First-principles data

[r2SCAN+rVV10//rev-vdW-DF2] dissociation of adsorbed N2H4 into adsorbed NH2NH and H on Ru(10-15) at an EtCp precoverage of 1.8 nm⁻², periodic surface cell of 1.69 square nanometres (remark: the same calculation in rev-vdW-DF2 missed its lab check on clean surfaces' barriers): activation energy from the adsorbed reactant = 0.67 eV, E_a of the reverse step, with the products adsorbed apart as the reference = 1.79 eV
[LAK on r2SCAN geometries] amorphous Ga-Zn mixed oxide with a molar Ga-to-Zn ratio of 5:1, O atom (bonded to 3 Ga; 2.80 Å from the defect) at an O vacancy (charge +2; the missing O was bonded to 3 Ga; nearest metals Ga at 2.0 Å, Ga at 2.1 Å, Ga at 2.7 Å, Ga at 2.7 Å and Zn at 3.2 Å) (remark: such values missed their lab check; a learned potential made the glass): NQCC C_Q for ¹⁷O = 5.86 MHz
[HSE06 on r2SCAN+rVV10 geometries] zinc blende AlN with Zn on 12.5% of the cation sites and Ge on 12.5% of the cation sites, stress-free, one quasi-random Al36Zn6Ge6N48 cell (remark: this method missed its lab check): computed bandgap energy (counting any defect levels) = 3.52 eV
[HSE06 on r2SCAN geometries] amorphous Si2N2O with one added Rh atom, averaged over cells with only the lowest-energy site of each counted (remark: not checked against measurements; a learned potential made the glass; the guest binds to a flaw of the glass in some cells): (2+/+) CTL above the VBM = 0.71 eV, (+/0) CTL above the VBM = 1.42 eV, (0/−) CTL above the VBM = 2.39 eV
[rev-vdW-DF2] β-Si3N4(0001) with 6.0 OH and 6.0 NH per nm², band of the bend of NH bonded to two Si (the higher in wavenumber of 2 such; one mode per cell) at the reacting site before the step O-H* + Hf(NMe2)4 → O-Hf(NMe2)3* + HNMe2, 1.5 nm² cell (remark: not checked against measurements): per-cell infrared absorption intensity for light polarized normal to the surface = 11 km/mol
[r2SCAN ΔSCF] amorphous In-Zn mixed oxide with a molar In-to-Zn ratio of 1:1, In atom (neighbours O at 2.08, 2.11, 2.27, 2.28, 2.28 and 2.39 Å; nearest metal Zn at 3.12 Å; 3.11 Å from the defect) at interstitial H (charge +1; as a hydroxyl; nearest metals Zn at 2.5 Å, In at 2.6 Å, In at 2.6 Å, In at 2.7 Å and In at 3.1 Å) (remark: not checked against measurements; a learned potential made the glass; includes a lasting rearrangement of the glass; without the cell's charged background, about 0.2 eV higher per unit of positive charge): In 3d binding energy relative to the average for indium in the defect-free film = 0.28 eV
[PBEsol] amorphous SiO2 slab bearing 4.1 OH per square nanometer of surface, band of the C-C stretch of CH3 bonded to C (mixed with the C-C stretch of CH2 bonded to C and Si; one mode per cell) at the reacting site after the step O-H* + Si(nPr)(OMe)3 → O-Si(nPr)(OMe)2* + MeOH, slab model with a cell area of 1.5 nm² (remark: not checked against measurements; one small patch, and a learned potential made the glass; another conformer than in r2SCAN+rVV10; the product may have lower forms; rough, from few k-points): in-plane IR intensity per cell (x + y) = 6.6 km/mol
[PBEsol ΔSCF on HSE06 geometries] SiO2 on Si(001), Si atom (bonded to 3 Si at 2.28 to 2.33 Å; 2.7 Å from the defect's centre; 2.2 Å into the Si from the interface) at C on Si's site with added H (charge -1; 3.8 Å into the Si from the interface) in a stack (remark: atoms' shifts narrowly missed their lab check; one small model of the interface; the frozen core made Si's shifts 12% too large in test molecules): Si 2p CLS vs. the average BE inside defect-free Si = -1.42 eV, ΔE_init(Si 2p) relative to the mean binding energy inside the defect-free Si = -1.37 eV, contribution of final-state effects to ΔE_B(Si 2p), measured from the mean E_B inside the Si without the defect = -0.05 eV
[rev-vdW-DF2 on r2SCAN+rVV10 geometries] one B atom on a free-standing trigonal-prismatic (1H) WS2 monolayer with one missing S in each face at the closest possible spacing, atom at the site where it lands: net spin magnetic moment μ_s = 1 Bohr magnetons
[ωB97X-D3(BJ)] the transition state of the gas-phase protolysis Hf(OH)2Cl2 + H2O → Hf(OH)3Cl + HCl, singlet path: incipient H–Cl bond distance = 1.39 Å, MBO(H···Cl) for the bond being formed = 0.74
[r2SCAN+rVV10] clean InSb(110), reaction Si2H6(g) → SiH3* + SiH3* (dissociative adsorption; SiH3 goes to the In atom and SiH3 to the Sb atom) at two bonded surface atoms (bare In and bare Sb), 1.80 nm² cell (remark: this method missed its lab check on barriers): activation energy with respect to the adsorbed reactant = 1.64 eV, transition-state energy relative to the separated reactants = 1.12 eV, reverse activation energy = 1.77 eV, overall barrier height, largest energy difference between any state and a later, higher one = 1.64 eV
[DD-PBE0 on HSE06 geometries] monoclinic zirconia, Cl(O)–F(O) complex, charge -1, spin 1/2, on the O site with 3 Zr at a mean 2.09 Å and the O site with 3 Zr at a mean 2.09 Å, about C1 symmetry, nucleus: Zr with 6 O at 2.09 to 2.37 Å and 1 Cl at 2.49 Å, with the most spin (remark: not checked against measurements; this charge is never the stable one): C_Q(⁹¹Zr) = -19.1 MHz
[r2SCAN] N on O's site near the interface of Al2O3 on GaN(0001), 1.1 Å into the amorphous Al2O3 from interface 1, the Ga face, (0001), of GaN against Al2O3, at a site bonded to 2 Al + 1 Ga (remark: one site in one model; includes a wider rearrangement of the stack; its depth differs with its charge; the same calculation in HSE06 missed its lab check): Hubbard U of the defect level, U_eff, with q = +1 as the middle charge state = -1.58 eV, Hubbard U of the defect level, U_eff, with q = 0 as the middle charge state = 2.37 eV
[r2SCAN] amorphous indium gallium zinc oxide with an atomic ratio of In:Ga:Zn = 5:1:3, Zn atom (bonded to 4 O; 2.18 Å from the defect) at an O vacancy (charge +2; the missing O was bonded to 3 In and 1 Zn; nearest metals Zn at 2.2 Å, In at 2.4 Å, In at 2.5 Å, In at 2.6 Å and In at 3.0 Å) (remark: not checked against measurements; a learned potential made the glass; without the cell's charged background, about 0.2 eV higher per unit of positive charge; with the core hole its sign may differ): initial-state Zn 1s binding energy relative to the average for zinc in the defect-free film = 0.54 eV, Zn 1s binding energy shift in the initial-state approximation, relative to the same atom without the defect = 0.33 eV
[RPBE at r2SCAN's lattice] monoclinic hafnium oxide (P2_1/c, #14), Li(Hf) center, charge state -3, C1 symmetry: defect bond length d_Li-O (shortest) = 1.944 Å
[a collision-limit estimate on CCSD(T)//PBE0-D3(BJ) with Lindemann falloff] gas-phase reaction RhO2 → RhO + O (remark: not checked against measurements; a large T1 diagnostic; the program warned about an electronic state): decadic logarithm of the maximum rate coefficient in s⁻¹ at 300 °C in 100 Pa of N2 = -30.8
[r2SCAN+rVV10] tetragonal P42/nmc Hf0.5Zr0.5O2 (100) film sandwiched between Ir(110) electrodes under short-circuit conditions, 8 cation planes thick, ordered alloy, clamped to the polar phase's lattice, pseudocubic indices, fourfold axis in the plane along the polar phase's long axis, fcc Ir strained to fit the film, abrupt single-domain model (remark: the same calculation in HSE06 missed its lab check): electron injection barrier (average of top and bottom contacts) = 2.00 eV, hole barrier height averaged over both interfaces = 2.85 eV
[r2SCAN+rVV10] 2D MoS2 monolayer with one top S in 16 removed, etch step Br2(g) → Br (held as an anion, near the surface but with no covalent bond to it) + Br (on 3 Mo) (Br2 breaking its Br-Br bond), lateral cell size: 1.40 nm² (remark: its k-points omit Γ, so the gap may be too wide; the molecule's bond ends only stretched, and its full parting wasn't followed): computed E_g of the thin slab with adsorbed products, surface states included = 1.21 eV
[r2SCAN] ordered AlSb0.125As0.875 (F-43m, #216), Be(Al) center, ordered alloy, 16e site, first shell of 3 As and 1 Sb atoms, mean neighbour distance 2.49 Å: d_min(Be–As), q = -1 = 2.30 Å, Be off-site displacement, q = -1 = 0.02 Å
[r2SCAN+rVV10] GaN(10-10), with one OH on each top Ga and one H on each top N, after adsorbing 8.1 HF per nm², 0.99 nm² cell (remark: a rebuilt layer, which a real surface needn't reach): average Bader charge before modification on lifted surface O bonded to 1 added H = -1.26 e, mean Bader charge of lifted surface O bonded to 1 H from the added atoms, after modification = -1.25 e
[r2SCAN+rVV10//rev-vdW-DF2] the reaction CF3CO* → CCF3* + O* on Ir(100) (remark: not checked against measurements): energy of reaction with all species adsorbed separately = -0.30 eV
[LDA] perovskite-phase BaTiO3 with 2 yttrium substituted for titanium and 1 oxygen vacancy for every 8 formula units, lowest-energy config. found, stress = 0, SG P1, pseudocubic a ≤ b ≤ c (remark: the same calculation in r2SCAN+rVV10 missed its lab check): polar soft-mode frequency ω_SM along a = 291 cm^-1, b-axis soft-mode frequency = 153 cm^-1, proportion of the ionic dielectric response along a arising from the soft phonon = 0.09
[rev-vdW-DF2] CH2 adsorbed on Rh(111) precovered with 2.5 Me-amd per nm², 1.57 nm² cell, Me-amd: N,N'-dimethylacetamidinate (remark: this method missed its lab check on clean surfaces; the clean surface's cell may differ in width): ΔΔE_ads vs. clean surface (positive = weaker binding) = 0.08 eV
[r2SCAN] a Si vacancy near the interface of Si4O5N2 on Si(001), 3.4 Å into the Si from interface 1, at a site bonded to 4 Si (remark: one site in one model; shallow levels aren't counted; a nearby site is lower; a lower state of another sort isn't counted; a broken-symmetry spin state): most stable defect charge state with the Fermi energy at the top of the silicon valence band = 0.00 e, q at E_F = E_CBM of Si = -1 e
[r2SCAN] amorphous In-Zn mixed oxide with a molar In-to-Zn ratio of 1:5, Zn atom (bonded to 4 O; 3.38 Å from the defect) at interstitial H (charge -1; as a hydroxyl; nearest metals Zn at 2.0 Å, Zn at 2.3 Å, Zn at 2.5 Å, Zn at 2.5 Å and Zn at 2.8 Å) (remark: such values missed their lab check; a learned potential made the glass; it may ionize in a larger cell; metals trap two of the electrons, and in HSE06 such forms are almost never as stable as charge +1): C_Q (e²qQ/h) of ⁶⁷Zn = 24.3 MHz, EFG asymmetry parameter η = 0.51
[HSE06] diamond cubic silicon (Fd-3m, #227), Au(Si)–Cr(i) complex, charge +1, spin 1, about C3v symmetry, nucleus: Si with 4 Si at 2.36 Å, 6.1 Å from the atom with the most spin, mean of 6 alike (remark: may be spin-contaminated): net spin within the atom's Voronoi cell = -0.026 electrons, s-projected spin magnetization within the atom's PAW sphere = -0.002 electrons, site-projected net spin of p character (PAW sphere) = -0.011 electrons, d-projected spin magnetization within the atom's PAW sphere = -0.001 electrons
[RPBE on rescaled r2SCAN geometries] tungsten disilicide (I4/mmm, #139), F(i) center, in equilibrium with HF and H2 at 1 bar each, compound phases excluded (remark: not checked against measurements): log10 of the fluorine solubility (atoms per host atom) at 100 °C = -83.3, log10 of the fluorine solubility (atoms per host atom) at 400 °C = -48.1, log10 of the fluorine solubility (atoms per host atom) at 800 °C = -31.7
[PBEsol] tetragonal P42/nmc HfO2 with Ba and W substituting 3.12% and 3.12% of the cations, respectively, fully relaxed, single Hf30BaWO64 SQS (remark: not checked against measurements; the tetragonal cell is distorted, and is tetragonal only on average): shortest pseudocubic lattice parameter = 5.079 Å, intermediate pseudocubic lattice parameter = 5.091 Å, long-axis lattice parameter of the pseudocubic cell = 5.201 Å
[r2SCAN molecular dynamics] Si0.5Ge0.5(100)-(2×1):H surface with one H bonded to each dimer atom, recoil ejection of Si from the surface, kick along the outward normal to the Si atom, which has 3 Si-Ge and 1 Si-Si bonds to the surface and lies 2.69 Å below the highest atom, 1.22 nm² cell at 0 K, one trajectory after a recoil of 11.6 eV: peak magnitude of the restoring force acting on the Si recoil = 5.18 eV/Å, outward normal displacement of Si at peak force = 0.72 Å, θ_exit (from the surface normal, as the Si comes clear) = 43 deg, surface-parallel component of the Si kinetic energy at escape = 0.32 eV, kinetic energy of the substrate when Si clears the surface = 0.93 eV, Δr_max of the slab atoms as the ejected Si comes clear = 1.88 Å
[LAK with a full core hole on r2SCAN geometries] amorphous InGaZnO4 (cooled at 270 K/ps), O atom (neighbours Zn at 1.94 Å (which has 4 O), Zn at 2.05 Å (4 O), In at 2.07 Å (5 O), Zn at 2.13 Å (4 O); 1.94 Å from the defect) at an O vacancy (charge +2; the missing O was bonded to 1 In, 1 Ga and 1 Zn; nearest metals Zn at 1.9 Å, In at 2.2 Å, Zn at 2.5 Å, Ga at 3.1 Å and Zn at 3.4 Å), 1 eV broadening, energy scale calibrated to ZnO's measured peak (remark: such values missed their lab check; a learned potential made the glass; includes a lasting rearrangement of the glass): O K-edge absorption threshold (taken at a cross-section of 0.25 Mb) = 531.44 eV, intensity-weighted mean energy of the O K-edge absorption (528–548 eV) = 538.59 eV, photon energy of the 1st of 4 absorption maxima at the oxygen K edge = 533.4 eV, O K-edge XAS peak position (peak 2 of 4) = 539.3 eV, energy of the 3rd of 4 peaks in the O K-edge XAS spectrum = 542.8 eV, O K-edge XAS peak position (4th of 4 peaks) = 545.2 eV
[harmonic transition-state theory on RPBE//rev-vdW-DF2] reaction Ti(CH3CH(CH3)O)4* → Ti(CH3CH(CH3)O)3(CH3C(CH3)O)* + H* on Si-terminated C54-TiSi2(111) precovered with 7.7 Cl per nm², periodic surface cell of 1.82 square nanometres (remark: the surface itself rearranges; the layer rearranges into a higher form than its reference, and a lower one may exist; may include a further rebuilding of the surface; any barrier to entering the layer is left out; may be too fast, as any rise to the separated fragments isn't counted): base-10 logarithm of the reaction probability per incident gas molecule at 300 °C, if not blocked by the layer = -37.1
[HSE06] corundum (alumina), Li(Al) center, spin-polarized, total moment 1 μB at charge state -1 and 0 μB at charge state -2 (remark: such values missed their lab check): photoluminescence linewidth at 0 K for recombination of a conduction-band electron with the defect in charge state -1 = 0.81 eV